PET-OMat-S (machine-learned potential) run on C₄MoTi₂Zr (C2/m), biaxial ε∥ = +0.75%, (001) plane finished: mean atomic volume = 11.0 Å³/atom
PET-OMat-S (machine-learned potential) run on Co₂FePd (P4mm), biaxial ε∥ = +1.2%, (110) plane finished: strain energy = 2.151 meV/atom, average in-plane stress (tensile positive) = 2.248 GPa